With hybrid DFT (HSE06), we obtain for Cu₂SrTe₂ in I4/mmm, tetragonal ([100] axis strained by +2.4%, remaining dimensions unchanged) a calculated smallest direct gap of 1.206 eV, an energy relative to the unstrained cell of 4.189 meV/atom and a uniaxial stress, positive in tension of 2.213 GPa.